N at the asymmetric 52.2° grain boundary (3 -4 0)/(2 -11 10) (Σ75) in fcc Rh, lowest arrangement found, 3.69 solute atoms per nm²; r2SCAN + Landauer transport (remark: this method missed its lab check on pure metals' clean boundaries; the solute changed the boundary's structure; a lower structure may exist); Δγ_GB (specific resistance change from the clean GB) 0.092 fΩ m²; resistance-area product 0.506 fΩ m²; average electron reflection coefficient, incident from the (3 -4 0) grain 54.3 %; average electron reflection coefficient, incident from the (2 -11 10) grain 53.9 %; area-normalised Landauer conductance, G/A 1.069 ×10¹⁵ S/m²
H at the Σ5 (310)[001] symmetric tilt boundary in body-centred cubic Mo, interstitial, 6.37 solute atoms per nm²; LAK + Landauer transport (remark: the same calculation in r2SCAN missed its lab check on pure metals' clean boundaries); Δγ_GB (specific resistance change from the clean GB) 0.145 fΩ m²; resistance-area product 0.848 fΩ m²; mean probability of electron backscattering at the interface 50.1 %; area-normalised Landauer conductance, G/A 0.5910 ×10¹⁵ S/m²
W-decorated Σ11 (113)[1-10] STGB of FCC Cu, substituting for Cu, 1.18 solute atoms per nm²; r2SCAN + Landauer transport (remark: this method missed its lab check on pure metals' clean boundaries; may not be converged); Δγ_GB (specific resistance change from the clean GB) 0.395 fΩ m²; resistance-area product 0.460 fΩ m²; mean probability of electron backscattering at the interface 34.3 %; area-normalised Landauer conductance, G/A 0.7458 ×10¹⁵ S/m²
symmetric (210)[001] tilt GB (Σ = 5) in L1_2-phase Al3Sc decorated with H interstitials, 0.89 solute atoms per nm²; PBEsol + Landauer transport (remark: the same calculation in r2SCAN missed its lab check on pure metals' clean boundaries; may not be converged); Δγ_GB (specific resistance change from the clean GB) 0.11 fΩ m²; resistance-area product 1.58 fΩ m²; mean probability of electron backscattering at the interface 47.8 %; area-normalised Landauer conductance, G/A 0.3019 ×10¹⁵ S/m²
interstitial B at the (112)[1-10] symmetric tilt grain boundary in C11b MoSi2, 2.44 solute atoms per nm²; PBEsol + Landauer transport (remark: the same calculation in r2SCAN missed its lab check on pure metals' clean boundaries; may not be converged; sensitive to the cell, as the crystal has few channels); Δγ_GB (specific resistance change from the clean GB) -3.2 fΩ m²; resistance-area product 10.5 fΩ m²; mean probability of electron backscattering at the interface 60.2 %; area-normalised Landauer conductance, G/A 0.05749 ×10¹⁵ S/m²
substitutional Cu on Al sites at the Σ3 (111)[1-10] STGB in CsCl-structured NiAl, 7.04 solute atoms per nm²; r2SCAN + Landauer transport (remark: this method missed its lab check on pure metals' clean boundaries; the solute hardly binds there; the solute's site lies off the boundary plane; may not be converged); Δγ_GB (specific resistance change from the clean GB) 0.33 fΩ m²; resistance-area product 1.03 fΩ m²; mean probability of electron backscattering at the interface 52.7 %; area-normalised Landauer conductance, G/A 0.5116 ×10¹⁵ S/m²
N_i at the Σ3 (112)[1-10] STGB in CsCl-type RuAl, 1.15 solute atoms per nm²; PBEsol + Landauer transport (remark: the same calculation in r2SCAN missed its lab check on pure metals' clean boundaries); Δγ_GB (specific resistance change from the clean GB) 0.096 fΩ m²; resistance-area product 0.717 fΩ m²; mean probability of electron backscattering at the interface 49.5 %; area-normalised Landauer conductance, G/A 0.6896 ×10¹⁵ S/m²
O-decorated hcp Ru (9 -5 -4 -3)/(-3 8 -5 -7) 77° asymmetric GB, lowest arrangement found, 2.17 solute atoms per nm²; PBEsol + Landauer transport (remark: the same calculation in r2SCAN missed its lab check on pure metals' clean boundaries; the solute changed the boundary's structure); Δγ_GB (specific resistance change from the clean GB) 0.073 fΩ m²; resistance-area product 0.780 fΩ m²; average electron reflection coefficient, incident from the (9 -5 -4 -3) grain 53.5 %; average electron reflection coefficient, incident from the (-3 8 -5 -7) grain 57.0 %; area-normalised Landauer conductance, G/A 0.7089 ×10¹⁵ S/m²
H at the Σ5 (210)[001] symmetric tilt grain boundary of Ir (fcc), interstitial, 3.03 solute atoms per nm²; LAK + Landauer transport (remark: the same calculation in r2SCAN missed its lab check on pure metals' clean boundaries); Δγ_GB (specific resistance change from the clean GB) -0.018 fΩ m²; resistance-area product 0.469 fΩ m²; mean probability of electron backscattering at the interface 48.7 %; area-normalised Landauer conductance, G/A 1.037 ×10¹⁵ S/m²
Mg at the Σ3 (112)[1-10] symmetric tilt grain boundary in fcc Al, substituting for Al, 1.28 solute atoms per nm²; PBEsol + Landauer transport (remark: the same calculation in r2SCAN missed its lab check on pure metals' clean boundaries; the solute changed the boundary's structure; may not be converged); Δγ_GB (specific resistance change from the clean GB) 0 fΩ m²; resistance-area product 0.296 fΩ m²; mean probability of electron backscattering at the interface 30.6 %; area-normalised Landauer conductance, G/A 1.036 ×10¹⁵ S/m²
Co substituting for Cu at the (211) twin boundary in θ-CuAl2, 1.36 solute atoms per nm²; PBEsol + Landauer transport (remark: the same calculation in r2SCAN missed its lab check on pure metals' clean boundaries; may include another fault beside the boundary; may not be converged); Δγ_GB (specific resistance change from the clean GB) 0.040 fΩ m²; resistance-area product 0.907 fΩ m²; mean probability of electron backscattering at the interface 47.2 %; area-normalised Landauer conductance, G/A 0.5206 ×10¹⁵ S/m²